Calculated properties

ferroelectric orthorhombic hafnia, C on the O site (C_{O}), global-minimum configuration found for each charge state / HSE06 (remark: not checked against measurements) / ε(−1/+1) − Ev: 3.07 eV / ∂(ε(+1/-1) − E_VBM)/∂P: 3 meV/GPa / pressure dependence of the (+1/-1) level depth below EC, d(EC − ET)/dP: 6 meV/GPa
4H-silicon carbide, C self-interstitial (Cᵢ), overall spin moment 2 μB when the defect charge is 0, 1 μB when it is -1, metastable arrangement when it is 0 / HSE06 / acceptor ionization energy (−1/0): 2.45 eV / Ec − ε(−1/0): 0.69 eV